According to r²SCAN+rVV10, the reaction Bi (adatom) + Si (top layer) → Bi (top layer) + Si (adatom) (incorporation of an adatom) on clean Si(001)-(2×1) under −1.5% biaxial strain (2.29 nm² cell) has a mean length of the Bi atom's bonds to the host (as an adatom) of 2.67 Å and a mean length of the Bi atom's bonds to the host (in the top layer) of 2.70 Å.
At the r²SCAN+rVV10 level, a neutral Bi atom on P's site in InP(001)-(2×2), H-covered (one H on each dimer, 1.39 nm² cell) shows a mean length of the Bi atom's bonds to the host (in the top atomic layer (a covered site)) of 2.83 Å, a mean length of the Bi atom's bonds to the host (in the top atomic layer (a threefold site next to one anion)) of 2.83 Å, a mean length of the Bi atom's bonds to the host (in the third atomic layer) of 2.85 Å, a mean length of the Bi atom's bonds to the host (in the fifth atomic layer) of 2.80 Å, a mean length of the Bi atom's bonds to the host (in the seventh atomic layer) of 2.81 Å and a mean length of the Bi atom's bonds to the host (in the ninth atomic layer) of 2.79 Å.